First-principles data

r2SCAN+rVV10 run on SnP₂Se₆ (R3, rhombohedral) finished: conduction-band density-of-states effective mass = 0.29 mₑ, effective conduction band density of states (300 K) = 3.9e+18 per cm³, energy difference between the first and second conduction bands = 1.73 eV, effective mass of a hole (m*h) = 0.94 mₑ, mh* (DOS) = 3.8 mₑ, effective density of states at the valence band edge at 300 K = 1.9e+20 per cm³
DFT (r2SCAN) run on TlOsF₆ (R3̄m, rhombohedral) finished: conduction-band density-of-states effective mass = 18 mₑ, effective conduction band density of states (300 K) = 1.9e+21 per cm³, energy separation to the next conduction band of the same spin = 0.00 eV, effective mass of a hole (m*h) = 13 mₑ, mh* (DOS) = 19 mₑ, effective density of states at the valence band edge at 300 K = 2e+21 per cm³
r2SCAN+rVV10 run on C₁₂N₂F₁₀ (C2/c, monoclinic) finished: conduction-band density-of-states effective mass = 4.4 mₑ, effective conduction band density of states (300 K) = 2.3e+20 per cm³, energy difference between the first and second conduction bands = 0.14 eV, mh* (DOS) = 28 mₑ, effective density of states at the valence band edge at 300 K = 3.7e+21 per cm³, E(VB) − E(VB−1) = 0.00 eV
DFT (r2SCAN) run on calcium carbonate (P321, trigonal) finished: conduction-band density-of-states effective mass = 2.0 mₑ, effective conduction band density of states (300 K) = 7e+19 per cm³, energy difference between the first and second conduction bands = 0.12 eV, effective mass of a hole (m*h) = 3.6 mₑ, mh* (DOS) = 9.1 mₑ, effective density of states at the valence band edge at 300 K = 6.8e+20 per cm³
r2SCAN+U run on Ni₄AmO₈ (C2/m, monoclinic) finished: conduction-band density-of-states effective mass = 2.3 mₑ, effective conduction band density of states (300 K) = 9e+19 per cm³, energy separation to the next conduction band of the same spin = 0.18 eV, ΔE from CBM to opposite-spin CBM = 0.50 eV, effective mass of a hole (m*h) = 2.5 mₑ, mh* (DOS) = 1.6 mₑ
r2SCAN+rVV10 run on C₉H₃N₃ (C2/c, monoclinic) finished: conduction-band density-of-states effective mass = 4.2 mₑ, effective conduction band density of states (300 K) = 2.2e+20 per cm³, energy difference between the first and second conduction bands = 0.06 eV, effective mass of a hole (m*h) = 5.2 mₑ, mh* (DOS) = 11 mₑ, effective density of states at the valence band edge at 300 K = 8.7e+20 per cm³
DFT (r2SCAN) run on RbTl₂ReF₈ (P2/m, monoclinic) finished: conduction-band density-of-states effective mass = 15 mₑ, effective conduction band density of states (300 K) = 1.4e+21 per cm³, energy separation to the next conduction band of the same spin = 0.82 eV, mh* (DOS) = 21 mₑ, effective density of states at the valence band edge at 300 K = 2.4e+21 per cm³, energy offset ΔE to the next same-spin valence band = 0.13 eV
DFT (r2SCAN) run on WO₂(TeO₃) (Cc, monoclinic) finished: conduction-band density-of-states effective mass = 3.2 mₑ, effective conduction band density of states (300 K) = 1.4e+20 per cm³, energy difference between the first and second conduction bands = 0.61 eV, effective mass of a hole (m*h) = 1.5 mₑ, mh* (DOS) = 1.6 mₑ, effective density of states at the valence band edge at 300 K = 5.3e+19 per cm³